Simulation summary

Q: What does DFT (r2SCAN) give for MgPb2HgTe4 (P2/m)?
A: The polycrystalline shear modulus in the Voigt-Reuss-Hill approximation is 15.70 GPa, the Hill-averaged Young's modulus is 42.23 GPa, the Poisson's ratio (Voigt–Reuss–Hill average) is 0.345, the longitudinal sound speed in the polycrystalline material is 2.939 km s⁻¹, the transverse elastic wave velocity in the polycrystal is 1.431 km s⁻¹ and the Debye temperature from elastic wave velocities is 152.2 K.

Q: What does PET-MAD-S 1.6 (machine-learned potential) give for TaNbSi4 (Cm) (remark: doubtful: the cell is unstable against strain in DFT)?
A: The polycrystalline shear modulus in the Voigt-Reuss-Hill approximation is 48.01 GPa, the Hill-averaged Young's modulus is 127.2 GPa, the Poisson's ratio (Voigt–Reuss–Hill average) is 0.325, the longitudinal sound speed in the polycrystalline material is 5.302 km s⁻¹, the transverse elastic wave velocity in the polycrystal is 2.701 km s⁻¹ and the Debye temperature from elastic wave velocities is 355.8 K.

Q: What does DFT (PBEsol) give for In4GeO8 (C2/m)?
A: The polycrystalline shear modulus in the Voigt-Reuss-Hill approximation is 40.63 GPa, the Hill-averaged Young's modulus is 102.0 GPa, the Poisson's ratio (Voigt–Reuss–Hill average) is 0.255, the longitudinal sound speed in the polycrystalline material is 4.411 km s⁻¹ and the transverse elastic wave velocity in the polycrystal is 2.528 km s⁻¹.

Task: estimate the PET-MAD-S 1.6 (machine-learned potential) result for K4Pb2Bi3Sb (Cm).
Answer: polycrystalline shear modulus in the Voigt-Reuss-Hill approximation 5.99 GPa, Hill-averaged Young's modulus 15.53 GPa, largest normal-mode wavenumber at the simulation cell's Brillouin-zone center 137.9 1/cm, formation energy referenced to the Ibam phases of K2PbSb2 and K2PbBi2 0.383 meV atom⁻¹, Poisson's ratio (Voigt–Reuss–Hill average) 0.297 and longitudinal sound speed in the polycrystalline material 2.048 km s⁻¹

Q: What does DFT (PBEsol) give for Cs4Cd2SnSi (Amm2)?
A: The polycrystalline shear modulus in the Voigt-Reuss-Hill approximation is 5.41 GPa, the Hill-averaged Young's modulus is 14.26 GPa, the Poisson's ratio (Voigt–Reuss–Hill average) is 0.317, the longitudinal sound speed in the polycrystalline material is 2.116 km s⁻¹ and the transverse elastic wave velocity in the polycrystal is 1.095 km s⁻¹.

Q: What does SevenNet-l3i5 (machine-learned potential) give for Ag3ZnAl6 (P-3m1) (remark: doubtful: the cell is unstable against strain in DFT)?
A: The polycrystalline shear modulus in the Voigt-Reuss-Hill approximation is 13.93 GPa, the Hill-averaged Young's modulus is 39.51 GPa, the elastic constant C11 is 91.15 GPa, the elastic constant C12 is 72.72 GPa, the elastic constant C13 is 69.75 GPa and the elastic constant C33 is 132.7 GPa.

Q: What does PET-OMAD-S (machine-learned potential) give for Hg3Se2Te (P3m1)?
A: The polycrystalline shear modulus in the Voigt-Reuss-Hill approximation is 12.49 GPa, the Hill-averaged Young's modulus is 34.34 GPa, the elastic constant C11 is 62.85 GPa, the elastic constant C12 is 41.03 GPa, the elastic constant C13 is 31.47 GPa and the elastic constant C33 is 78.35 GPa.

Q: What does MACE-MPA-0 (machine-learned potential) give for Li2BaSe2 (I4/mmm)?
A: The polycrystalline shear modulus in the Voigt-Reuss-Hill approximation is 22.83 GPa, the Hill-averaged Young's modulus is 57.58 GPa, the elastic constant C11 is 92.01 GPa, the elastic constant C12 is 12.54 GPa, the elastic constant C13 is 20.47 GPa and the elastic constant C33 is 71.63 GPa.

Task: estimate the MACE-MPA-0+D3(BJ) (machine-learned potential) result for CsPdO6I (P312).
Answer: polycrystalline shear modulus in the Voigt-Reuss-Hill approximation 15.29 GPa, Hill-averaged Young's modulus 40.34 GPa, elastic constant C11 97.77 GPa, elastic constant C12 40.86 GPa, elastic constant C13 12.58 GPa and elastic constant C33 44.52 GPa

Q: What does DFT (PBEsol) give for LuAgSSe (R-3m)?
A: The polycrystalline shear modulus in the Voigt-Reuss-Hill approximation is 18.71 GPa, the Hill-averaged Young's modulus is 51.74 GPa, the elastic constant C11 is 92.80 GPa, the elastic constant C12 is 72.70 GPa and the elastic constant C13 is 57.43 GPa.

Task: estimate the MACE-MPA-0 (machine-learned potential) result for Ti3WCN (Imm2).
Answer: polycrystalline shear modulus in the Voigt-Reuss-Hill approximation 88.66 GPa, Hill-averaged Young's modulus 229.2 GPa, Poisson's ratio (Voigt–Reuss–Hill average) 0.293, longitudinal sound speed in the polycrystalline material 6.255 km s⁻¹, transverse elastic wave velocity in the polycrystal 3.387 km s⁻¹ and Debye temperature from elastic wave velocities 482.9 K

Q: What does PET-MAD-S 1.6 (machine-learned potential) give for IrCu3 (I4/mmm)?
A: The polycrystalline shear modulus in the Voigt-Reuss-Hill approximation is 67.77 GPa, the Hill-averaged Young's modulus is 181.8 GPa, the elastic constant C11 is 238.0 GPa, the elastic constant C12 is 157.1 GPa, the elastic constant C13 is 172.2 GPa and the elastic constant C33 is 235.5 GPa.